Calculated properties

[transition-state theory on optB88-vdW//r²SCAN+rVV10 (no better than guessing on published processes)] bare Mo(110) surface versus an amorphous Si3N4 surface with 4.3 NH2 per nm² and 4.3 NH per nm², initial uptake of Mo(CO)6 after the inhibitor trimethylamine (100 Pa; a full layer wherever it stays), precursor pressure of 10 Pa (remark: r2SCAN+rVV10 missed its lab check on sticking probabilities; first steps on ideal surfaces, not a film's selectivity; one patch of a glass that a learned potential made; the slab has a lower form; this approach missed its lab check on selectivity; uptake on Mo(110) is rough): lg of the substrate-to-substrate uptake rate ratio, Mo(110) divided by Si3N4, T = 150 °C = 6.4, lg of the substrate-to-substrate uptake rate ratio, Mo(110) divided by Si3N4, T = 250 °C = 4.9, lg of the substrate-to-substrate uptake rate ratio, Mo(110) divided by Si3N4, T = 350 °C = 3.9